First-principles data

Formula; Space group; Functional; Result
C18H14N4S3; C2/c; HSE06; "calculated least direct gap 2.38 eV; calculated band gap with spin-orbit coupling 2.38 eV"
Hf3Fe2In3; P-62m; r²SCAN; "mean Bader charge (Hf) 1.27 e; mean Bader charge (Fe) -1.09 e; mean Bader charge (In) -0.55 e"